Calculated properties

AlN, Be_Al–Ti_Al, charge -1, spin 1/2, about Cs symmetry, nucleus: Al with 4 N at 1.87 to 1.92 Å, 3.26 Å from the atom with the most spin, mean of 2 alike; PBEsol on HSE06 geometries (remark: the sign means little, as η is near 1); ²⁷Al quadrupolar coupling constant 3.08 MHz
amorphous gallium-zinc oxide (1:1 Ga:Zn), O atom (neighbours Ga at 1.88 Å (which has 4 O), Zn at 1.93 Å (4 O), Ga at 1.96 Å (5 O)), defect-free, quenched sample 1, 1 eV broadening, energy scale calibrated to ZnO's measured peak; r2SCAN with a full core hole (remark: such values missed their lab check; a learned potential made the glass); oxygen K-edge XAS onset (0.25 Mb cross-section threshold) 532.29 eV; O K-edge absorption centroid position in the 528–548 eV window 538.76 eV; O K-edge XAS peak position (1st of 4 peaks) 534.0 eV; O K-edge XAS peak position (peak 2 of 4) 535.9 eV; O K-edge absorption peak energy (3rd of 4 peaks) 540.6 eV; O K-edge XAS peak position (4th of 4 peaks) 546.8 eV
β-Ga2O3 [C2/m], Be on Ga's site next to Cl on O's site, charge +1, spin 1/2, on the Ga site with 4 O at a mean 1.84 Å and the O site with 3 Ga at a mean 1.91 Å, about C1 symmetry; r2SCAN on HSE06 geometries; spin population summed over all Be atoms -0.01 electrons; spin population summed over all Cl atoms 0.03 electrons; spin population summed over all Ga atoms -0.02 electrons; spin population summed over all O atoms 1.00 electrons
ZrSi2 grown by three-step thermal ALD on Si-terminated ZrSi2(021) (indexed with c < a < b) from ZrBr4, SiH4 and H2 in that order, doses: 10 Pa for 2 s then 100 Pa for 10 s then 100 Pa for 10 s, with 5 s purges; a mean-field microkinetic model on RPBE//rev-vdW-DF2 (worse than guessing on published processes) (remark: this model missed its lab check; some by-products' volatility is assumed; no growth of ZrSi2; that may be false, as this functional puts deposition too far uphill); net per-cycle Si growth at 400 °C 0.024 atoms/nm²; net per-cycle Zr growth at 400 °C 0.022 atoms/nm²
Mo(PF3)3* dissociation to Mo(PF3)2* + PF3* on β-Mo2N(001) (Mo/N termination); rev-vdW-DF2 (remark: this method missed its lab check; an earlier saddle may be higher; further bonds break past the saddle); activation barrier relative to the adsorbed reactant 0.32 eV
RuHCl(CO)3* + H* -> RuCl(CO)3* + H2* on Al/Ru-terminated RuAl (110); r2SCAN+rVV10//rev-vdW-DF2 (remark: the same calculation in rev-vdW-DF2 missed its lab check; only an estimate, as no saddle converged; the slab's lower magnetic state isn't used); activation barrier with respect to the separately adsorbed reactants 1.61 eV
bare Al(111) surface, band of the Al-Cl stretch of Cl bonded to Al (one mode per cell) at the reacting site before the step MoCl4* → MoCl3* + Cl* (earlier: MoCl5 dissociates at its bond to Cl), 1.1 nm² cell; GGA-PBEsol; average length of the stretching bonds 2.177 Å
Cu2Al3 [P-3m1], Cl at a vacancy of Cu near Cu on Al's site, replacing one 1a Al atom; LAK + defect scattering theory (remark: not checked against measurements); orientationally averaged specific residual resistivity (dilute limit) 35.4 μΩ cm per at.%